AuCuIn₂Sn₄ (space group P3̄m1, no. 164), (101̄0)-plane biaxial strain: -1.6% by r²SCAN → volume 25 Å³ per atom